DFT results

We ran r²SCAN on Ti4MoC4N (R-3m) and found that its N 2p orbital occupancy per atom is 4.2 and its EF-referenced center of mass of the occupied N 2p partial DOS is -5.08 eV.
When Y₄Ir₃Pd (P4/mmm, tetragonal) is calculated with r²SCAN, the closest Y–Ir contact distance is 2.96 angstrom and the closest Y–Pd contact distance is 2.99 angstrom.